Simulation summary

crystal & symmetry & case & method & remark & result \\
\hline
BaMg2O7Si2 & C2/c & - & HSE06 & - & lowest zone-center optical phonon frequency (negative if imaginary) 56.00 cm^-1 \\
CrNi3Ti4 & P4/mmm & - & PET-OMat-S (machine-learned potential) & - & lowest zone-center optical phonon frequency (negative if imaginary) 67.66 cm^-1 \\
Ba2NbO6Sc & Amm2 & biaxial ε∥ = -1.5%, (010) plane & PBEsol & - & lowest zone-center optical phonon frequency (negative if imaginary) 86.70 cm^-1 \\
Co4PtTi & F-43m & - & SevenNet-l3i5 (machine-learned potential) & - & lowest zone-center optical phonon frequency (negative if imaginary) -89.61 cm^-1 \\
Al23Ta4 & P63/mmc & - & SevenNet-0 (machine-learned potential) & - & lowest zone-center optical phonon frequency (negative if imaginary) 34.39 cm^-1 \\
Ca2SrUO6 & R-3 & - & r2SCAN & - & lowest zone-center optical phonon frequency (negative if imaginary) 125.1 cm^-1; mean high-frequency relative permittivity 3.682; mean long-wavelength refractive index 1.919; linear birefringence (e-ray index minus o-ray index) 0.071 \\
Co2ReSi & Fm-3m & - & PBEsol & - & lowest zone-center optical phonon frequency (negative if imaginary) -105.3 cm^-1 \\
Ag2CuAl3 & P4/mmm & - & SevenNet-l3i5 (machine-learned potential) & doubtful: it relaxed to a cell whose proportions differ from the given one's by over 8% & lowest zone-center optical phonon frequency (negative if imaginary) 21.24 cm^-1 \\
CdHg4Se5 & I-4 & - & vdW-DF2 & - & lowest zone-center optical phonon frequency (negative if imaginary) 15.09 cm^-1 \\
Co7Mo & Pmmm & - & SevenNet-0 (machine-learned potential) & - & lowest zone-center optical phonon frequency (negative if imaginary) 101.6 cm^-1 \\
AgLiO4S & I-4 & - & PBEsol & - & lowest zone-center optical phonon frequency (negative if imaginary) 85.29 cm^-1; mean high-frequency relative permittivity 2.670; mean long-wavelength refractive index 1.634; linear birefringence (e-ray index minus o-ray index) 0.018 \\
SnSi5N8 & Pm & - & GFN1-xTB (tight binding) & - & lowest zone-center optical phonon frequency (negative if imaginary) 94.31 cm^-1 \\
Al7As2N2P3 & R3m & - & PET-OMAD-S (machine-learned potential) & - & lowest zone-center optical phonon frequency (negative if imaginary) 46.22 cm^-1 \\
MgCd2ZnTe4 & P-42m & - & PET-MAD-S 1.6 (machine-learned potential) & - & lowest zone-center optical phonon frequency (negative if imaginary) 40.99 cm^-1 \\
ordered Zn0.5Hg0.5Se & P-4m2 & - & PET-OMat-S (machine-learned potential) & - & lowest zone-center optical phonon frequency (negative if imaginary) 18.91 cm^-1 \\
NbO6Sr2Zr & C2/m & - & SevenNet-0 (machine-learned potential) & - & lowest zone-center optical phonon frequency (negative if imaginary) 64.86 cm^-1 \\
antiperovskite InLa3N & - & biaxial ε∥ = +4.5%, (001) plane & PBEsol & - & lowest zone-center optical phonon frequency (negative if imaginary) 67.14 cm^-1 \\
Al3CN5Ti3 & P3m1 & - & MACE-MPA-0 (machine-learned potential) & - & lowest zone-center optical phonon frequency (negative if imaginary) 102.2 cm^-1 \\
C7H4BrNS & P21 & - & rVV10 & - & lowest zone-center optical phonon frequency (negative if imaginary) 33.05 cm^-1 \\
Ta7Ir & Im-3m & - & HSE12s & - & lowest zone-center optical phonon frequency (negative if imaginary) 72.60 cm^-1 \\
UV2 & Fd-3m & +1.5% uniaxial strain along [001] & r2SCAN & - & lowest zone-center optical phonon frequency (negative if imaginary) 92.41 cm^-1 \\
AgAl2CuNi2 & Amm2 & - & EAM (force field) & doubtful: it relaxed to a cell whose proportions differ from the given one's by over 8% & lowest zone-center optical phonon frequency (negative if imaginary) -80.01 cm^-1 \\
Be7HgS5Se3 & P3m1 & - & SevenNet-0 (machine-learned potential) & - & lowest zone-center optical phonon frequency (negative if imaginary) 26.89 cm^-1 \\
AlB5N6 & P3m1 & at 9 GPa & PBEsol & - & lowest zone-center optical phonon frequency (negative if imaginary) 151.0 cm^-1; mean high-frequency relative permittivity 4.826; mean long-wavelength refractive index 2.197; linear birefringence (e-ray index minus o-ray index) 0.051 \\